First-principles data

| Crystal | Case | Method | Remark | Result |
|---|---|---|---|---|
| an O vacancy with added F near the interface of Al2O3 on As-terminated In0.5Ga0.5As(001) | 5.2 Å into the amorphous Al2O3 from interface 1, the upper As-terminated (001) face of In0.5Ga0.5As against Al2O3 | HISS | one site in one model; not checked against measurements | binding energy of F relative to a free F atom (positive if bound), charge state +1 before and after binding 7.00 eV |
| Ge dangling bond (backed by two Ge and one Si) with added F near the interface of SiO2 on relaxed Si0.25Ge0.75(001) | distance from interface 2 into the Si<sub>0.25</sub>Ge<sub>0.75</sub>: 0.5 Å | HSE | one site in one model; the site was built around H, so may be tight; a lower structure may be missing; not checked against measurements | binding energy of F relative to a free F atom (positive if bound), charge state 0 before and after binding 4.64 eV; binding energy (BE) relative to gas-phase atomic F (E<sub>F</sub> − E<sub>VBM</sub> = 0 in Si<sub>0.25</sub>Ge<sub>0.75</sub>, positive means bound) 4.64 eV; energy gain on capture of a neutral F atom from vacuum (Fermi level at the centre of the Si<sub>0.25</sub>Ge<sub>0.75</sub> gap, positive if exothermic) 4.56 eV; binding energy relative to an isolated F atom with the Fermi level at the conduction band minimum of Si<sub>0.25</sub>Ge<sub>0.75</sub> (positive = bound) 4.15 eV |
| oxygen vacancy with an added fluorine atom near the interface of orthorhombic Hf<sub>0.5</sub>Zr<sub>0.5</sub>O<sub>2</sub>(100) deposited on amorphous SiO<sub>2</sub> | within non-crystalline SiO<sub>2</sub>, 5.7 Å from interface no. 1 | HISS | one site in one model; includes a wider rearrangement of the stack; not checked against measurements | binding energy of F relative to a free F atom (positive if bound), charge state +1 before and after binding 5.71 eV; binding energy (positive if bound) relative to a free F atom (Fermi level at the VBM of orthorhombic Hf0.5Zr0.5O2) 1.75 eV; binding energy (positive if bound) relative to a free F atom (Fermi level at mid-gap of orthorhombic Hf0.5Zr0.5O2) 4.97 eV |
| O vacancy with added F near the interface of amorphous Al<sub>2</sub>O<sub>3</sub> on β-Ga<sub>2</sub>O<sub>3</sub>(-201) | within non-crystalline Al<sub>2</sub>O<sub>3</sub>, 3.1 Å from interface no. 1 | HISS | one site in one model; a lower structure may be missing; not checked against measurements | binding energy (positive if bound) relative to a free F atom (Fermi level at the VBM of β-Ga2O3) 1.51 eV; binding energy (positive if bound) relative to a free F atom (Fermi level at mid-gap of β-Ga2O3) 4.19 eV; binding energy (positive if bound) relative to a free F atom (Fermi level at the CBM of β-Ga2O3) 6.86 eV |